lanthanum zirconate pyrochlore; DFT-PBEsol; effective mass of electrons: 0.97 m_e
RbKCu₂F₆ in I422, No. 97, at 4 GPa; HSE03; maximum site-projected spin moment: 0.863 μ_B
La₃Ni₂N₆ in I4/mmm, No. 139; DFT-r2SCAN (remark: not the ground state; doubtful); V/N: 14.1 Å3/atom
HfPd₂Cu in P4/mmm, No. 123; DFT-r2SCAN; density of electronic states g(E) within roughly 0.2 eV on either side of the Fermi level: 0.289 states/eV per atom; average electron speed at the Fermi level: 6.775 10⁵ m/s; relative total energy (I4/mmm phase taken as zero): 68.20 meV atom⁻¹
XeC₂O₄F₂ in C2/m, No. 12, at 0.5 GPa; r2SCAN+D3(BJ); effective mass of electrons: 2.04 m_e
IrPd7 in Fm-3m; DFT-r2SCAN; calculated band gap: 0.00 eV
diplatinum silicide (Pt₂Si) in P6₃/mmc, No. 194; WC (remark: doubtful: it includes the strain energy of another functional's geometry); formation energy per atom: -0.47 eV/atom [lab value: Pt2Si (I4/mmm): formation enthalpy -213.4 kJ/mol, or -0.73719 eV/atom]
CrIr₂ in Cm, No. 8; DFT-PBEsol; formation energy per atom: -0.17 eV/atom
ordered Hf₀.₇₅Zr₀.₂₅O₂ in I-42m, No. 121, +2% biaxial strain in the (001) plane; DFT-r2SCAN (remark: doubtful: two programs disagree under PBEsol); lowest zone-center optical phonon frequency (negative if imaginary): -48.35 cm^-1
In₃Ga₂Sb₂As₃ in Cm, No. 8; MACE-MPA-0 (machine-learned potential); θD^el: 217.1 K
Ti₄Ni₄GeSi₃ in Pm, No. 6, -0.5% uniaxial strain along [100]; PET-OMat-S (machine-learned potential); strain energy Es: 0.189 meV atom⁻¹; stress along the uniaxial loading direction (positive for tension): -0.904 GPa
HgGaSSe in P6₃mc, No. 186; BEEF-vdW; formation energy per atom: -0.17 eV/atom